Calculated properties

1. PdSi (No. 198), Ge on the Si site (Ge(Si)), 1 out of 16: DFT (PBE) substitution energy 0.03 eV
2. 3R-AlCuO2, Si on the Al site (Si(Al)), 1 out of 7: PET-OMat-S (machine-learned potential) substitution energy 2.25 eV